First-principles data

At the optB88-vdW//rev-vdW-DF2 level, the reaction 3 Ir(acac)(CO)2(g) + 5 SiH3N(CH3)2(g) → Ir3Si5(s) + 3 CH3C(O)CHCCH2(g) + 2 CH3NCH2(g) + 3 HCN(g) + 9 CO(g) + 35/2 H2(g) (acac: acetylacetonate) (remark: this method missed its lab check, putting depositions too far uphill) shows an electronic reaction energy of 19.52 eV, a reaction free energy with each gas at 1 bar (200 °C) of -1.05 eV, a reaction free energy with each gas at 1 bar (300 °C) of -4.60 eV and a reaction free energy with each gas at 1 bar (400 °C) of -8.18 eV.
At the optB88-vdW//rev-vdW-DF2 level, the reaction TaCl5(g) + 9/2 SiH3N(CH3)2(g) → TaSi2(s) + 9/2 CH3NCH2(g) + 5/2 SiCl2(g) + 9 H2(g) (remark: this method missed its lab check, putting depositions too far uphill) shows an electronic reaction energy of 8.92 eV, a reaction free energy with each gas at 1 bar (200 °C) of 1.33 eV, a reaction free energy with each gas at 1 bar (300 °C) of 0.00 eV and a reaction free energy with each gas at 1 bar (400 °C) of -1.35 eV.
According to r²SCAN+rVV10//rev-vdW-DF2, the reaction Rh(C2H4)2Cp(g) → Rh(s) + 23/4 C(s) + 13/4 CH4(g) (remark: this method missed its lab check, putting depositions too far uphill) has an electronic reaction energy of -4.85 eV, a reaction free energy with each gas at 1 bar (200 °C) of -6.12 eV, a reaction free energy with each gas at 1 bar (300 °C) of -6.36 eV and a reaction free energy with each gas at 1 bar (400 °C) of -6.59 eV.
According to optB88-vdW//rev-vdW-DF2, the reaction MoF5(g) + 13/8 Si2H6(g) → MoSi2(s) + 5/4 SiF4(g) + 39/8 H2(g) (remark: this method missed its lab check, putting depositions too far uphill) has an electronic reaction energy of -7.25 eV, a reaction free energy with each gas at 1 bar (200 °C) of -8.69 eV, a reaction free energy with each gas at 1 bar (300 °C) of -8.96 eV and a reaction free energy with each gas at 1 bar (400 °C) of -9.24 eV.
At the optB88-vdW//rev-vdW-DF2 level, the reaction Co(CH2CHCH2)(CO)3(g) + Si2H6(g) → CoSi2(s) + CH3CHCH2(g) + 3 CO(g) + 5/2 H2(g) (remark: this method missed its lab check, putting depositions too far uphill) shows an electronic reaction energy of 0.36 eV, a reaction free energy with each gas at 1 bar (200 °C) of -2.52 eV, a reaction free energy with each gas at 1 bar (300 °C) of -3.07 eV and a reaction free energy with each gas at 1 bar (400 °C) of -3.62 eV.
According to optB88-vdW//rev-vdW-DF2, the reaction Sc(N(CH3)2)3(g) + 3/2 [AlCl3]2(g) + 3 H2(g) → Al3Sc(s) + 3 HCN(g) + 3 CH4(g) + 9 HCl(g) (remark: this method missed its lab check, putting depositions too far uphill) has an electronic reaction energy of 14.60 eV, a reaction free energy with each gas at 1 bar (200 °C) of 7.45 eV, a reaction free energy with each gas at 1 bar (300 °C) of 6.11 eV and a reaction free energy with each gas at 1 bar (400 °C) of 4.79 eV.
At the RPBE//rev-vdW-DF2 level, the reaction 1/2 [RhCl3]2(g) + 3/2 H2(g) → Rh(s) + 3 HCl(g) (remark: this method missed its lab check, putting depositions too far uphill) shows an electronic reaction energy of -1.59 eV, a reaction free energy with each gas at 1 bar (200 °C) of -2.21 eV, a reaction free energy with each gas at 1 bar (300 °C) of -2.33 eV and a reaction free energy with each gas at 1 bar (400 °C) of -2.46 eV.
According to optB88-vdW//rev-vdW-DF2, the net ALD reaction RuCl4(g) + 2/3 Al(CH3)3(g) → Ru(s) + 2 CH3Cl(g) + 2/3 AlCl3(g) (remark: this method missed its lab check, putting depositions too far uphill) has an electronic reaction energy of -3.39 eV, a reaction free energy with each gas at 1 bar (200 °C) of -3.73 eV, a reaction free energy with each gas at 1 bar (300 °C) of -3.81 eV and a reaction free energy with each gas at 1 bar (400 °C) of -3.88 eV.
According to r²SCAN+rVV10//rev-vdW-DF2, the reaction MoCp(CO)2(NO)(g) + 11/3 O3(g) → Mo(s) + 7 CO2(g) + 5/2 H2(g) + 1/2 N2(g) (remark: this method missed its lab check, putting depositions too far uphill) has an electronic reaction energy of -30.11 eV, a reaction free energy with each gas at 1 bar (200 °C) of -33.49 eV, a reaction free energy with each gas at 1 bar (300 °C) of -34.14 eV and a reaction free energy with each gas at 1 bar (400 °C) of -34.78 eV.
According to RPBE//rev-vdW-DF2, the reaction Ru(C6H6)(tmm)(g) → Ru(s) + 7 C(s) + 3 CH4(g) (tmm: trimethylenemethane) (remark: this method missed its lab check, putting depositions too far uphill) has an electronic reaction energy of -4.43 eV, a reaction free energy with each gas at 1 bar (200 °C) of -5.63 eV, a reaction free energy with each gas at 1 bar (300 °C) of -5.85 eV and a reaction free energy with each gas at 1 bar (400 °C) of -6.06 eV.
According to RPBE//rev-vdW-DF2, the reaction Ti(N(CH3)2)2Cl2(g) + 13 AlH(CH3)2(g) → Al3Ti(s) + 2 Al(N(CH3)2)(CH3)2(g) + 6 Al(CH3)3(g) + 2 Al(CH3)2Cl(g) + 13/2 H2(g) (remark: this method missed its lab check, putting depositions too far uphill) has an electronic reaction energy of -6.29 eV, a reaction free energy with each gas at 1 bar (200 °C) of -6.07 eV, a reaction free energy with each gas at 1 bar (300 °C) of -6.09 eV and a reaction free energy with each gas at 1 bar (400 °C) of -6.11 eV.
According to r²SCAN+rVV10//rev-vdW-DF2, the reaction 2 Ni(dmap)2(g) + 2 SiHCl3(g) → Ni2Si(s) + 4 CH3N(CH3)CH2C(CH3)O(g) + SiCl4(g) + 2 H2(g) + 2 HCl(g) (dmap: 1-dimethylamino-2-propoxide) (remark: this method missed its lab check, putting depositions too far uphill) has an electronic reaction energy of 2.75 eV, a reaction free energy with each gas at 1 bar (200 °C) of -2.28 eV, a reaction free energy with each gas at 1 bar (300 °C) of -3.19 eV and a reaction free energy with each gas at 1 bar (400 °C) of -4.09 eV.